[a fit to the RPA's screening (on r²SCAN's bands)] tetragonal La2SrSe4 in I-42d: range-separation parameter μ = 1.27 Å⁻¹
[r2SCAN] orthorhombic Mn8Cr3Si8 in Pnma: cell volume per atom = 12 Å³ per atom
[r2SCAN] (111)-oriented antifluorite Na2Te surface: VBM depth below vacuum = 4.3 eV
[optB86b-vdW] rhombohedral ReLaN3 in R-3c: E_f = -1.0 eV per atom
[r²SCAN, with independent particles] rhombohedral Ir3Fe5 in R-3m: thin-film extinction coefficient (k) at λ = 365 nm = 3.26, thin-film refractive index (n) at λ = 365 nm = 2.41
[r²SCAN+rVV10] Ba2Ge2Te5 in Pna21: ρ_calc = 5.69 g/cm³, decomposition energy (negative if stable) = -30 meV per atom, atomization energy per atom = 3.82 eV per atom [lab value: density = 5.74 g/cm³ (orthorhombic, calculated from X-ray cell)]
[DD-r²SCANH with spin-orbit coupling] monoclinic Sr3Ge2As4 in P2_1/c: energy by which the lowest direct gap exceeds the band gap with the DD-r2SCANH functional = 0.08 eV
[r2SCAN] Er2V2O7 in Fd-3m (remark: 4f moments left out): magnetic moment per atom = 0.2 μB/atom
[r2SCAN] (110)-oriented orthorhombic Al2GaNi5 surface in Cmmm, without spin polarization: work function Φ = 4.8 eV
[r²SCAN, Reuss's bound at 300 K] trigonal CuSrNa in P-3m1: Reuss bulk modulus K_R at 300 K (r2SCAN) = 11.0 GPa
[r2SCAN] RaAl(BO3)F2 in P-62c: magnetic moment per atom = 0.0 μB/atom
[r2SCAN] ScCo2Sn2 in Pmmn, (011) surface: γ_surf = 1.2 J/m2
[r²SCAN+rVV10] (110)-oriented monoclinic In2Ag2GeS6 surface in Cc (remark: may be polar): γ_surf = 0.5 J/m2
[HSE06] Mg2Ge3O8 in C2/m (remark: without LO-TO splitting): ω_max(Γ) = 776 cm⁻¹
[r²SCAN+rVV10] orthorhombic Ga2Ir in Fddd: width of the energy window where the principal components of Re ε differ in sign = 0.00 eV, chroma C* = 10, CIE 1976 lightness (L*) = 72, a* (+ red, − green) = 7, color coordinate b* = 7, smallest principal value of ħω_p = 4.54 eV
[HSE06+D3] 4H-SnS2: E_f = -0.5 eV per atom [lab value: SnS2 (berndtite, P-3m1): formation enthalpy = -40 kcal/mol]